First-principles data

Compound; Case; Functional; Remark; Biaxial strain of the CuGaP2Se6 layer [%]; Magnitude of the electrostatic potential step across a lone CuGaP2Se6 layer on this lattice [V]; Biaxial strain of the HfS2 layer [%]
monolayer HfS2 on a polar monolayer of CuGaP2Se6; √3×√3 on 1×1 cells, rotated by 30°, the polar layer strained to fit; r²SCAN+rVV10; not checked against measurements; -0.55; 0.362; 0.00